Simulation summary

| compound | space group | case | theory | remark | result |
|---|---|---|---|---|---|
| (100) BaGa4 surface | I4/mmm | 9.1 Å thin film | DFT-r2SCAN | doubtful | electronic density of states near the Fermi level (within about 0.2 eV) 0.534 states/eV per atom |
| AgAl3In2Se8 | P-4 | - | AK13 | - | electron band mass 0.39 m_0 |
| zincblende HgS | - | Ti on the Hg site, 1 out of 27 | DFT-PBEsol | doubtful: the moment doesn't fit the electron count, so bands are partly filled on this k-mesh | net μ_spin per cell 0.656 Bohr magnetons; largest local magnetic moment (spin contribution) 0.393 Bohr magnetons |
| TaNb3W2C3 | P3m1 | neutral W-on-Ta antisite defect, 36-atom supercell | DFT-r2SCAN | - | average displacement of first-nearest-neighbor atoms away from the defect site -0.015 Å; maximum host-atom displacement 0.027 Å |
| (100) FrLiPo surface | P4/nmm | 12.9 Å thin film | DFT-HSE06 | - | computed min. direct gap 1.880 eV |
| Ta4VRe6Si | Amm2 | - | N12 | - | electronic density of states near the Fermi level (within about 0.4 eV) 0.450 states/eV per atom; energy of mixing ΔE_mix (reference states: V5Re6Si and Ta5Re6Si, both in space group Cmmm) 25.55 meV per atom |
| RbNa2H3 | Immm | - | SOGGA | doubtful: it includes the strain energy of another functional's geometry | formation energy from the elements -0.2 eV per atom |
| Ta7Nb5 | Cmmm | Zr on the Nb site (site 3 of 3), 1 out of 10 | DFT-HSE06 | - | substitution energy E_sub 0.5 eV |
| Sc10Ga3As3 | P-62m | Ge substituting for Ga, 1 in 6 | PET-MAD-S 1.6 (machine-learned potential) | - | substitution energy E_sub -0.8 eV |
| (010) Fe2P2O7 surface | C2/m | 11.9 Å thin film | optPBE-vdW | doubtful: the cells may differ in a second way, such as a distortion that only some of them made, so their differences needn't come from the stated change | valence band maximum below the vacuum level 4.6 eV |
| AgInGeO4 | I-4 | - | SOGGA | doubtful: it includes the strain energy of another functional's geometry | formation energy from the elements -1.2 eV per atom |
| Ba2WO5 | Pnma | Pb on the W site, 1 out of 4 | optB88-vdW | doubtful: it includes the strain energy of another functional's geometry | substitution energy E_sub 9.5 eV |